DFT results

| formula | space group | method | Tc within anisotropic Migdal-Eliashberg theory at the r2SCAN level [K] |
|---|---|---|---|
| Ti2AsTe2 | R-3m | anisotropic Eliashberg theory in r²SCAN | 0.0 |
| hexagonal Ru$_3$Pt | P$\bar{6}$m2 | anisotropic Eliashberg theory in r²SCAN | 0.8 |